Calculated properties

With r²SCAN+rVV10 on r²SCAN geometries, we obtain for cleavage through a sheet of interstitial O in the (111) plane of Rh [Fm-3m] (4.0 O per nm² or 1 per 4 primitive cells of the plane, neutral cell, cut between atomic planes 2.19 Å apart) (remark: not checked against measurements; r2SCAN probably overstates the clean faces' magnetism) a segregation energy per O atom from the bulk to the relaxed fracture surface (negative for an embrittler) of -3.25 eV, a relative shift of the relaxed separation work from the pure-crystal value of -39.1 % and an energy per unit cross-sectional area to cleave into two relaxed surfaces of 3.24 J/m².